Computed values

CaF2 (Fm-3m), +3% biaxial strain in the (110) plane
functional: DFT-HSE06
computed band gap: 9.07 eV
experiment: unstrained CaF2 (Fm-3m): band gap = 12.1 eV (bulk)

ordered Sr0.5Ca0.5Y2O4 (No. 216)
functional: DFT-r2SCAN
E_f: -3.67 eV atom⁻¹